First-principles data

compound & space group & functional & result \\
\hline
Ba$_3$O$_4$Sr & R-3m, #166 & HSE & calculated E$_g$^dir 3.58 eV \\
Au$_2$KLiO$_4$ & Pmmm, #47 & HSE06+D3 & calculated E$_g$^dir 3.52 eV; calculated density 7.21 g/cc; formation energy with respect to competing phases 122 meV per atom \\
CaCl$_5$Cs$_3$ & I4/mcm, #140 & HSE & calculated E$_g$^dir 5.51 eV \\
Cu2Al2SeS3 & Pm & HSE & calculated E$_g$^dir 2.40 eV \\